Computed values

| crystal | system | theory | remark | migration barrier of the pair of substitutional Ag and a vacancy on Ir sites (along [-101]) [eV] | migration barrier of the pair of substitutional Ag and a vacancy on Ir sites (along [1-21]) [eV] |
|---|---|---|---|---|---|
| Ag diffusion along the coincidence interface of Ir(111) with Ti-terminated TiN(111) | matched at 16:13 surface cells, rotated by 13.9°, TiN strained by 0.8% and 0.8% | r²SCAN | this method missed its lab check; an idealized interface; metastable, as the host can rebuild around the defect | 2.45 | 2.45 |